First-principles data

When Au grown on Pd(100) at 400 K with a deposition rate of 0.1 ML/s is calculated with PBE barriers and bonds in kinetic Monte Carlo, the log₁₀ of the island number density in cm⁻² is 12.03 and the relative exposed seed area (1 ML deposited) is 0.936 %.